DFT results

| Compound | Space group | Method | Formation energy [eV/atom] |
|---|---|---|---|
| Si7Sb | I-42m, tetragonal | DFT (PBE) | 0.13 |
| CaMgCu2As2 | P-3m1 | DFT (r2SCAN) | -0.68 |
| K2NiF4-type Ca2GeO4 | - | DFT (r2SCAN) | -2.70 |
| RaSrSF2 | P4/nmm, tetragonal | r2SCAN+rVV10 | -3.44 |
| Sr3Sb2O8 | R-3m, rhombohedral | DFT (r2SCAN) | -2.31 |
| Ba6PtTe8 | Fm-3m, cubic | r2SCAN+rVV10 | -1.58 |
| Na3Cr2Ti3O10 | P2/m, monoclinic | r2SCAN+U | -2.67 |
| Cs4CoTiO6 | Amm2, orthorhombic | r2SCAN+U | -1.97 |